Computed values

Calculations on RuSi2 (P4/mmm) with SCAN (remark: doubtful: it includes the strain energy of another functional's geometry) yield a heat of formation of -0.45 eV atom⁻¹. Measurements on RuSi2 (phase not stated) find a formation enthalpy of -16 kcal/mol, or -0.231 eV/atom (298 K).
Calculations on Fe3Pb2 (R-3m) with MACE-MPA-0 (machine-learned potential) yield a heat of formation of 0.34 eV atom⁻¹.
With r²SCAN, we obtain for Mg4Pd3Cd (R-3m) a heat of formation of -0.56 eV atom⁻¹.
With GGA-PBEsol, we obtain for ordered Sn1.5Ge1.5C (R3m) a heat of formation of 0.38 eV atom⁻¹.
With GGA-PBEsol, we obtain for WV2CrN4 (Cmmm) a heat of formation of -0.69 eV atom⁻¹.
With PET-OMat-S (machine-learned potential), we obtain for Ti6TeS (Amm2) (Amm2 order with 67% unlike pairs) a heat of formation of -0.55 eV atom⁻¹.
Calculations on ScFeC2 (Amm2) with HSE (remark: doubtful) yield a heat of formation of -0.15 eV atom⁻¹.
With r²SCAN, we obtain for NbCo3Al2 (P4/mmm) (remark: doubtful: it includes the strain energy of another functional's geometry) a heat of formation of -0.39 eV atom⁻¹.
Calculations on Hg2SnGeBi3P (P1) with vdW-DF2 (remark: doubtful: it includes the strain energy of another functional's geometry) yield a heat of formation of 0.26 eV atom⁻¹.
With N12, we obtain for TiZrPtS6 (P3m1) (remark: doubtful: it includes the strain energy of another functional's geometry) a heat of formation of -0.93 eV atom⁻¹.
Calculations on UPd2Sn3 (P6/mmm) with MS0 (remark: not the ground state; doubtful: it includes the strain energy of another functional's geometry) yield a heat of formation of -0.13 eV atom⁻¹.
Calculations on dinickel phosphide (Ni2P) (P42/mnm) with r²SCAN yield a heat of formation of -0.12 eV atom⁻¹. When Ni2P (P-62m) is measured, the formation enthalpy is -44 kcal/mol (298 K).
Calculations on Ti5Si (Cmmm) with r²SCAN yield a heat of formation of -0.29 eV atom⁻¹.
With MACE-MPA-0 (machine-learned potential), we obtain for MoCoCu2 (P4/mmm) a heat of formation of 0.33 eV atom⁻¹.
Calculations on Zn3AsCl2Br (Pm) with r²SCAN (remark: doubtful: it includes the strain energy of another functional's geometry) yield a heat of formation of -0.91 eV atom⁻¹.
Calculations on Ba4Ti3Se10 (I4/mmm) with SevenNet-l3i5 (machine-learned potential) yield a heat of formation of -1.54 eV atom⁻¹.
With DFT-LDA, we obtain for CsCl-type MnRh a heat of formation of 0.06 eV atom⁻¹.
With PBEsol+D3(BJ), we obtain for BaSrZnP2 (Cmc21) (remark: doubtful: it includes the strain energy of another functional's geometry) a heat of formation of -0.96 eV atom⁻¹.
Calculations on Ag5Ge (R32) with HSE yield a heat of formation of 0.07 eV atom⁻¹.
With GGA-PBEsol, we obtain for L12 Pd3Au a heat of formation of -0.05 eV atom⁻¹.
With DFT-LDA, we obtain for NbAu3Zn2 (P4/mmm) (remark: doubtful: it includes the strain energy of another functional's geometry) a heat of formation of -0.22 eV atom⁻¹.
Calculations on TaRh4Al5 (P4/mmm) with PET-OMAD-S (machine-learned potential) yield a heat of formation of -0.92 eV atom⁻¹.
With r2SCAN+SOC, we obtain for PbGa2 (I4/mmm) (remark: doubtful: it relaxed to a cell whose proportions differ from the given one's by over 8%) a heat of formation of 0.17 eV atom⁻¹.
With GAM, we obtain for In6AlN5Sb2 (R3m) (remark: doubtful: it includes the strain energy of another functional's geometry) a heat of formation of 0.37 eV atom⁻¹.
Calculations on La3HgO (Pm-3m) with r²SCAN yield a heat of formation of -1.52 eV atom⁻¹.
With PBE+U, we obtain for EuCrSb3 (Pbcm) a heat of formation of -0.37 eV atom⁻¹.
Calculations on AgAlSnO4 (I-4) with r²SCAN yield a heat of formation of -1.78 eV atom⁻¹.
Calculations on Ir5Ga3 (Cmmm) with MACE-MPA-0 (machine-learned potential) yield a heat of formation of -0.23 eV atom⁻¹.
Calculations on NbMo2S4Se2 (P3m1) with rev-vdW-DF2 yield a heat of formation of -0.93 eV atom⁻¹.
Calculations on KIn3P2Te2 (P-4m2) with GGA-PBEsol yield a heat of formation of -0.36 eV atom⁻¹.
With DFT-LDA, we obtain for Au2AlGaO4 (R-3m) a heat of formation of -1.86 eV atom⁻¹.
With DFT-LDA, we obtain for CoTi3Cu4 (P4mm) (remark: doubtful: it includes the strain energy of another functional's geometry) a heat of formation of -0.06 eV atom⁻¹.